Calculated properties

| Compound | Space group | Case | Theory | Atomic volume [Å^3/atom] |
|---|---|---|---|---|
| Sr2ZnPSb | Cmc21 | at 4 GPa | r²SCAN | 26.5 |